r2SCANh gives Lu3CuSiS7 (space group P63) a calculated band gap of 3.05 eV.

r2SCAN+U gives MgNiTeO6 (space group P-31c) a volume of 10.5 Å³ per atom.

r2SCAN+rVV10 gives AlSiO(OH)5 (space group P1) a density of 3.02 g/cm³ and a cohesive energy of 4.77 eV/atom.

r²SCAN gives CoZnGe2 (space group P42/mnm) a density of 7.19 g/cm³, an energy above competing phases of 170 meV/atom, a cohesive energy of 3.38 eV/atom and a states at Fermi level of 0.28 per eV per atom.